Calculated properties

product complex of the gas-phase ligand exchange PtH(CH3)(cod) + AlH3 → PtH2(cod) + AlH2(CH3), singlet; cod: 1,5-cyclooctadiene
functional: PW6B95-D3(BJ)//ωB97X-D3(BJ)
remark: not checked against measurements
298 K enthalpy referenced to the isolated reactants: -160.7 kJ mol⁻¹

initial complex formed between BBr3 and (CH3)2NNH2 in the gas phase before protolytic cleavage to BBr2NHN(CH3)2 and HBr, multiplicity: singlet
functional: ωB97M-V//ωB97X-D3(BJ)
remark: not checked against measurements
298 K enthalpy referenced to the isolated reactants: -146.8 kJ mol⁻¹

the product complex of the gas-phase protolysis Ni(CH2CHCH2)Cp + CH3CH2OH → Ni(CH2CHCH2)(CH3CH2O) + CpH, singlet
functional: PBE0-D3(BJ)//ωB97X-D3(BJ)
remark: not checked against measurements
298 K enthalpy referenced to the isolated reactants: 61.0 kJ mol⁻¹

product-side complex on the gas-phase ligand-exchange pathway from Hf(CH3)I3 + Al(CH3)3 to Hf(CH3)2I2 + Al(CH3)2I, multiplicity: singlet
functional: PW6B95-D3(BJ)//ωB97X-D3(BJ)
remark: not checked against measurements
298 K enthalpy referenced to the isolated reactants: -69.2 kJ mol⁻¹

reactant complex of the gas-phase oxidative addition Rh(hfac)(CO) + H2O → RhH(hfac)(OH)(CO), singlet; hfac: hexafluoroacetylacetonate
functional: r2SCAN-D4//ωB97X-D3(BJ)
remark: not checked against measurements
298 K enthalpy referenced to the isolated reactants: -121.2 kJ mol⁻¹

the reactant complex of the gas-phase oxidative addition Rh(EtCp)(CO) + H2O → RhH(EtCp)(OH)(CO), singlet
functional: PBE0-D3(BJ)//ωB97X-D3(BJ)
remark: not checked against measurements
298 K enthalpy referenced to the isolated reactants: -68.5 kJ mol⁻¹

reactant complex of the gas-phase oxidative addition Rh(EtCp)(CO) + HBr → RhH(EtCp)Br(CO), multiplicity: singlet
functional: PW6B95-D3(BJ)//ωB97X-D3(BJ)
remark: not checked against measurements
298 K enthalpy referenced to the isolated reactants: -70.6 kJ mol⁻¹

complex formed between Mo(CO)5 and SiH(OSiH3)3 prior to their gas-phase reaction to MoH(Si(OSiH3)3)(CO)5, singlet; second reactant: a molecular model of a hydride; surface modeled: silica
functional: r2SCAN-D4//ωB97X-D3(BJ)
remark: not checked against measurements
298 K enthalpy referenced to the isolated reactants: -79.0 kJ mol⁻¹

reactant complex of the gas-phase reaction Mo(MeCp)(CO)(NO) + SiH(OSiH3)3 → MoH(Si(OSiH3)3)(MeCp)(CO)(NO), singlet; second reactant: a molecular model of a hydride; surface modeled: silica
functional: PBE0-D3(BJ)//ωB97X-D3(BJ)
remark: not checked against measurements
298 K enthalpy referenced to the isolated reactants: -169.3 kJ mol⁻¹

product complex of the gas-phase reaction Mo(N(CH3)2)4 + Si(NH2)4 → Mo(NHSi(NH2)3)(N(CH3)2)3 + HN(CH3)2, singlet; second reactant: a molecular model of an amino group; surface modeled: silicon nitride
functional: ωB97M-V//ωB97X-D3(BJ)
remark: not checked against measurements
298 K enthalpy referenced to the isolated reactants: -28.3 kJ mol⁻¹

product complex of the gas-phase silylation Rh(MeCp)(chd) + SiH4 → Rh(SiH3)(chd) + MeCpH, singlet; MeCpH: 1-methylcyclopentadiene, chd: 1,3-cyclohexadiene
functional: r2SCAN-D4//ωB97X-D3(BJ)
remark: not checked against measurements
298 K enthalpy referenced to the isolated reactants: 9.6 kJ mol⁻¹

the reactant complex of the gas-phase protolysis Ru(acac)2(CO)2 + N2H4 → Ru(NH2NH)(acac)(CO)2 + Hacac, singlet; Hacac: acetylacetone (enol), acac: acetylacetonate
functional: r2SCAN-D4//ωB97X-D3(BJ)
remark: not checked against measurements
298 K enthalpy referenced to the isolated reactants: -33.8 kJ mol⁻¹

reactant complex of the gas-phase ligand exchange NbBr5 + Al(N(CH3)2)3 → Nb(N(CH3)2)Br4 + Al(N(CH3)2)2Br, multiplicity: singlet
functional: PBE0-D3(BJ)//ωB97X-D3(BJ)
remark: not checked against measurements
298 K enthalpy referenced to the isolated reactants: -49.5 kJ mol⁻¹

product-side complex on the gas-phase ligand-exchange pathway from Hf(CH3)F3 + Al(CH3)3 to Hf(CH3)2F2 + Al(CH3)2F, multiplicity: singlet
functional: ωB97M-V//ωB97X-D3(BJ)
remark: not checked against measurements
298 K enthalpy referenced to the isolated reactants: -125.2 kJ mol⁻¹

post-reaction complex of the gas-phase protolysis HfH(CH3O)3 + H2 → HfH2(CH3O)2 + CH3OH, multiplicity: singlet
functional: PBE0-D3(BJ)//ωB97X-D3(BJ)
remark: not checked against measurements
298 K enthalpy referenced to the isolated reactants: 106.1 kJ mol⁻¹

initial complex formed between TaBr2F3 and HF in the gas phase before protolytic cleavage to TaBrF4 and HBr, multiplicity: singlet
functional: ωB97M-V//ωB97X-D3(BJ)
remark: not checked against measurements
298 K enthalpy referenced to the isolated reactants: -36.5 kJ mol⁻¹

product complex of the gas-phase ligand exchange Hf(N(CH3)2)3Cp + AlCl3 → Hf(N(CH3)2)2CpCl + Al(N(CH3)2)Cl2, multiplicity: singlet
functional: r2SCAN-D4//ωB97X-D3(BJ)
remark: not checked against measurements
298 K enthalpy referenced to the isolated reactants: -233.7 kJ mol⁻¹

product complex of the gas-phase abstraction TaH3Cp2 + F → TaH2Cp2 + HF, S = 1/2
functional: PW6B95-D3(BJ)//ωB97X-D3(BJ)
remark: not checked against measurements; strong spin-orbit coupling is left out
298 K enthalpy referenced to the isolated reactants: -333.3 kJ mol⁻¹

the reactant complex of the gas-phase ligand exchange Ti(CH3)Cl3 + AlH(CH3)2 → TiH(CH3)Cl2 + Al(CH3)2Cl, singlet
functional: ωB97M-V//ωB97X-D3(BJ)
remark: not checked against measurements
298 K enthalpy referenced to the isolated reactants: -41.9 kJ mol⁻¹

product-side complex on the gas-phase ligand-exchange pathway from SiCl3CH3 + Al(CH3)3 to SiCl2(CH3)2 + Al(CH3)2Cl, multiplicity: singlet
functional: PBE0-D3(BJ)//ωB97X-D3(BJ)
remark: not checked against measurements
298 K enthalpy referenced to the isolated reactants: -132.6 kJ mol⁻¹

reactant complex of the gas-phase reaction Ru(C2H5)Cp(CO)2 + C6H5OH → Ru(OC6H5)Cp(CO)2 + C2H6, singlet; second reactant: a molecular model of a phenolic hydroxyl; surface modeled: an oxidised carbon mask, or a resist
functional: ωB97M-V//ωB97X-D3(BJ)
remark: not checked against measurements
298 K enthalpy referenced to the isolated reactants: -25.7 kJ mol⁻¹

initial complex formed between Hf(CH3O)4 and CH3CH2OH in the gas phase before protolytic cleavage to Hf(CH3CH2O)(CH3O)3 and CH3OH, multiplicity: singlet
functional: r2SCAN-D4//ωB97X-D3(BJ)
remark: not checked against measurements
298 K enthalpy referenced to the isolated reactants: -56.7 kJ mol⁻¹

reactant complex of the gas-phase ligand exchange Sb(N(CH3)2)3 + AlCl3 → Sb(N(CH3)2)2Cl + Al(N(CH3)2)Cl2, multiplicity: singlet
functional: ωB97M-V//ωB97X-D3(BJ)
remark: not checked against measurements
298 K enthalpy referenced to the isolated reactants: -186.5 kJ mol⁻¹

reactant complex of the gas-phase abstraction Si(CH3)3(N(CH3)2) + Cl → Si(CH2)(CH3)2(N(CH3)2) + HCl, S = 1/2
functional: r2SCAN-D4//ωB97X-D3(BJ)
remark: not checked against measurements
298 K enthalpy referenced to the isolated reactants: -124.2 kJ mol⁻¹